Calculated properties

SrCa2Cu2ZnSi3 (Cmcm), (001) surface by DFT (LDA) -> work function φ 2.01 eV